First-principles data

NH2/NH-terminated amorphous Si3N4 after structural rearrangement, one impact of a neutral 5 eV Cl atom, incident along the normal, aimed at a point 0.1 Å from the highest Si atom, on a line that passes 0.60 Å from H 0.7 Å above the top and 0.66 Å from N at the top, slab at 0 K | r2SCAN molecular dynamics (remark: the total energy wasn't well conserved; one trajectory, not a mean; a learned potential made the glass) | kinetic energy of the retained atoms at the end of the 309 fs run 2.47 eV | net potential energy gained by the end of the 309 fs simulation 0.80 eV | E_diss (damping into the surrounding solid, end of the 309 fs run) 1.85 eV
Si(100)-(2×1), with one Cl on each dimer atom, after 3.4 exchanges per nm² of Cl for F, one impact of a neutral 25 eV Ar atom, incident along the normal, aimed at a point 0.1 Å from the highest Si atom, on a line that passes 0.58 Å from F 1.5 Å above the top and 0.10 Å from Si at the top, slab at 0 K | r2SCAN molecular dynamics (remark: one trajectory, not a mean) | kinetic energy of the retained atoms at the end of the 493 fs run 5.47 eV | net potential energy gained by the end of the 493 fs simulation 8.77 eV | E_diss (damping into the surrounding solid, end of the 493 fs run) 10.07 eV
fluorinated m-HfO2(-111) slab with F coverage of 18.3 nm⁻², one impact of a neutral 25 eV Xe atom, normal-incidence trajectory, lateral offset 1.14 Å from F (1.0 Å above top) and 1.30 Å from Hf (0.5 Å below top), T = 0 K | r2SCAN molecular dynamics (remark: the total energy wasn't well conserved; one trajectory, not a mean) | kinetic energy of the retained atoms at the end of the 369 fs run 6.49 eV | net potential energy gained by the end of the 369 fs simulation 7.73 eV | E_diss (damping into the surrounding solid, end of the 369 fs run) 7.27 eV
clean (100) surface of TiN, one impact of a neutral 35 eV Ar atom, normal-incidence trajectory aimed 0.1 Å off the highest atom (N), 0.10 Å from N at the top and 0.10 Å from Ti at depth 2.2 Å below the top, slab at 0 K | r2SCAN molecular dynamics (remark: one trajectory, not a mean) | kinetic energy of the retained atoms at the end of the 230 fs run 9.43 eV | net potential energy gained by the end of the 230 fs simulation 10.36 eV | E_diss (damping into the surrounding solid, end of the 230 fs run) 7.89 eV